DFT results

[a mean-field microkinetic model on rev-vdW-DF2 (worse than guessing on published processes)] Ru deposition on an Ru(10-15) substrate by thermal ALD with sequential exposures to Ru(C(CH2)3)(CO)3 and H2, doses: 10 Pa for 2 s then 100 Pa for 10 s, with 5 s purges, tmm: trimethylenemethane (remark: this model missed its lab check; every site acts as a step edge in the model; the precursor already loosens a ligand as it lands; the model has no sink for the precursor's carbon, so any that stays limits growth; no growth of Ru; that may be false, as this functional puts deposition too far uphill; not yet steady): net Ru growth per cycle (100 °C) = 0.00 atoms/nm²